Simulation summary

thermal ALD recipe for Ru on Ru(10-15) (pulse order: (EtC6H5)Ru(1,3-chd), N2H4), doses: 10 Pa for 2 s then 100 Pa for 10 s, with 5 s purges, PhEt: ethylbenzene, chd: 1,3-cyclohexadiene; a mean-field microkinetic model on rev-vdW-DF2 (worse than guessing on published processes) (remark: this model missed its lab check; every site acts as a step edge in the model; the precursor already loosens a ligand as it lands; the model has no sink for the precursor's carbon, so any that stays limits growth; no growth of Ru, with solid C favoured; that may be false, as this functional puts deposition too far uphill); net Ru GPC at 100 °C: 0.14 atoms/nm²